First-principles data

| crystal | system | method | remark | mode-averaged phonon-defect scattering rate at ν = 1.5 THz [ns⁻¹] | mode-averaged phonon-defect scattering rate at ν = 2 THz [ns⁻¹] | mode-averaged phonon-defect scattering rate at ν = 3 THz [ns⁻¹] | mode-averaged phonon-defect scattering rate at ν = 4 THz [ns⁻¹] | mode-averaged phonon-defect scattering rate at ν = 6 THz [ns⁻¹] | mode-averaged phonon-defect scattering rate at ν = 8 THz [ns⁻¹] |
|---|---|---|---|---|---|---|---|---|---|
| baddeleyite (ZrO2) | Fe_i, defect conc. 1E20/cm3, q = +3, 3 unpaired e⁻, excl. free-carrier scattering | r2SCAN + T-matrix and Boltzmann transport | this method missed its lab check on dopants that give free carriers; the defect's scattering is probably a little low; leaves out scattering by the defect's spin or reorientation; the host's anharmonic force constants fit less well than usual | 5.7 | 16 | 88 | 140 | 180 | 170 |